Simulation summary

hexagonal ScTaNi4Ga2 (P-6m2) by PBEsol+DMFT -> max. long-lived d moment (PM state) 0.041 μ_B, instantaneous d-shell moment (maximum over sites) 1.030 μ_B, ratio of the quasiparticle effective mass to the band mass 1.138